Calculated properties

SbGaF6 (R-3) / r2SCAN / compression modulus: 22 GPa
AlGaSSe2 (P43) / vdW-DF-cx (remark: doubtful: it includes the strain energy of another functional's geometry) / energy relative to the ordered Pmm2 structure: 1.886 meV/atom
SrLaSn4 (P2/m) / r2SCAN (remark: doubtful) / electronic density of states near the Fermi level (within about 0.2 eV): 0.474 states/eV per atom
C2H4N2NiS4 (P21/c) / N12 (remark: doubtful) / effective mass of electrons: 5.59 mₑ
Cs2TaBr6 (Fm-3m) / PET-MAD-S 1.6 (machine-learned potential) (remark: without LO-TO splitting) / highest-frequency Γ mode without LO–TO splitting: 204 cm-1
Rb4K8SbAsBi2 (Imm2) / PBEsol / lattice constant a: 6.203 angstrom / b-axis length: 21.21 angstrom / c-axis length: 10.73 angstrom / calculated density: 2.985 g/cm³ / mean nearest-neighbour distance: 3.492 angstrom / minimum first-shell distance around As: 3.336 angstrom
TaP (tantalum phosphide) (P63/mmc) / PET-OMAD-S (machine-learned potential) / volume: 18.9 Å^3/atom
Zr2Mn6B (Fm-3m), spins up-up-down / PBEsol / maximum atom-resolved spin moment: 1.676 μ_B / ΔE vs. the calculation with initially parallel spins: 62.55 meV per Mn atom / electronic density of states near the Fermi level (within about 0.2 eV): 1.393 states/eV per atom / spin polarization P close to the Fermi level: -15.70 %
Sr2ZnO3 (P-3m1) / SevenNet-l3i5 (machine-learned potential) (remark: without LO-TO splitting) / highest-frequency Γ mode without LO–TO splitting: 441 cm-1
Fe5Al3 (Cmmm), +0.75% uniaxial strain along [001] / PBEsol / electronic density of states near the Fermi level (within about 0.2 eV): 0.975 states/eV per atom / spin polarization P close to the Fermi level: -31.74 % / maximum atom-resolved spin moment: 2.015 μ_B / elastic strain energy: 0.616 meV/atom / longitudinal stress in uniaxial tension (+) or compression (−): 2.351 GPa
Au7AgCuSn3 (Imm2), -2.4% uniaxial strain along [010] / PBEsol / electronic density of states near the Fermi level (within about 0.4 eV): 0.314 states/eV per atom / elastic strain energy: 1.778 meV/atom / longitudinal stress in uniaxial tension (+) or compression (−): -1.186 GPa
L21 MnCo2Al, +1.5% biaxial strain in the (001) plane, other dimensions held / LDA / magnetization M: 1.00 μB per atom; vs measured: unstrained MnCo2Al (Fm-3m): saturation moment per atom 1 μB
La2FeScSe6 (Fm-3m) / PBEsol / volume: 22.8 Å^3/atom
Ti5Mg3 (Cmmm) / HSE06 / volume: 18.4 Å^3/atom
Au5PbGe (P4/mmm) / LDA (remark: without LO-TO splitting) / highest-frequency Γ mode without LO–TO splitting: 190 cm-1
TaNb5W4Mo2 (I4mm) / r2SCAN / electronic density of states near the Fermi level (within about 0.4 eV): 0.717 states/eV per atom
CaOF (C2/m), +1.2% biaxial strain in the (001) plane / HSE06 / first-shell Ca bond distance (max.): 2.451 angstrom / lattice strain perpendicular to the (001) planes: -1.155 %
C8H4As2 (P21/c) / r2SCAN+D4 (remark: doubtful: it includes the strain energy of another functional's geometry) / formation energy from the elements: 0.37 eV per atom
HfPd2O6 (P-31m) / r2SCAN0 / calculated direct gap E_g,dir: 3.957 eV
Hf2InP (P63/mmc) / SevenNet-0 (machine-learned potential) / volume: 20.6 Å^3/atom
tetragonal tungstic oxide (P4/ncc) / PBEsol (remark: doubtful: the cell's symmetry or starting geometry may have kept it from a lower structure) / direction-averaged hole mass m_h (harmonic mean): 1.600 mₑ / median energy of optical transitions: 4.289 eV
CsRbCu2F6 (I422), at 6 GPa / HSE06 / volume: 14.0 Å^3/atom
Au5Zn3 (P4/mmm) / MACE-MPA-0 (machine-learned potential) / shear modulus (VRH average): 14.19 GPa / Hill Young's modulus E_H: 40.99 GPa / elastic constant C11: 121.2 GPa / elastic constant C12: 120.5 GPa / elastic constant C13: 121.9 GPa / elastic constant C33: 151.6 GPa
GaBiO4 (Cmmm) / MACE-MPA-0 (machine-learned potential) (remark: without LO-TO splitting) / highest-frequency Γ mode without LO–TO splitting: 601 cm-1
Ba3TaO6 (C2/m) / MACE-MPA-0 (machine-learned potential) / volume: 18.1 Å^3/atom
ZrVNi2Ge4 (P4mm), on the lattice of ZrTiNi2Ge4 / r2SCAN / magnetization M: 0.22 μB per atom
Nb3TeS5 (P31m) / rev-vdW-DF2 / lowest zone-center optical phonon frequency (negative if imaginary): 97.02 cm-1
AgAlSiO4 (I-4) / PBEsol (remark: without LO-TO splitting) / highest-frequency Γ mode without LO–TO splitting: 955 cm-1
Na2Ba2UO2S4 (P-1), +4.5% biaxial strain in the (001) plane / HSE06 / calculated direct gap E_g,dir: 2.695 eV
NbMo2SiC4 (P3m1), P3m1 order with 10% unlike pairs / HSE06 (remark: doubtful: it includes the strain energy of another functional's geometry) / energy measured from that of the P3m1 ordering with an unlike-pair fraction of 20%: 10.98 meV/atom
Al2SiO5 (Cmcm) / r2SCAN / formation energy from the elements: -3.10 eV per atom; vs measured: Al2SiO5 (phase not stated): formation enthalpy -2590.3 kJ/mol, or -3.3558 eV/atom (298 K)
Sb2SO6 (Ccce), on the lattice of Sb2SeO6 / HSE06 / calculated direct gap E_g,dir: 3.142 eV / median energy of optical transitions: 7.368 eV